When a (110)-oriented surface of BeCsCl3 (C2/m) (14.0 Å thick film) is calculated with HSE12, the valence band maximum below the vacuum level is 7.67 eV. We ran WC on a (10-10)-oriented surface of SnPb5S4Se2 (P-3m1) (3.6 Å thick film) and found that its valence band maximum below the vacuum level is 4.04 eV. When a sheet of BiSb2GaSe6 (Cm) (1 layer thick) is calculated with DFT-HSE06 (remark: doubtful), the valence band maximum below the vacuum level is 5.98 eV. We ran DFT-PBEsol on a (100)-oriented surface of SnZrS4 (P21) (18.7 Å thick film) and found that its valence band maximum below the vacuum level is 6.49 eV.